DFT results

bare Cu(100), Si atom (bonded to N and 3 C) of intact adsorbed SiMe3(NMe2), coverage 0.99 per nm²; r2SCAN ΔSCF on r2SCAN+rVV10 geometries (remark: not checked against measurements); initial-state part of the Si 2p3/2 shift (relative to Si bonded to N and 3 C in gaseous SiMe3(NMe2), after adding the adsorbate-free surface's work function) 1.62 eV